{"compound": "AlSb", "space_group": "F-43m", "system": "La on Al's site, neutral, La relaxed off the site, like an interstitial beside a vacancy", "method": "r2SCAN", "distance r(La–Sb) to the 3 nearest Sb atoms adjacent to La or to its site before relaxation [angstrom]": 3.02, "d(La–Sb) for the 4th closest Sb atom among the neighbours of La and of its initial site [angstrom]": 3.43}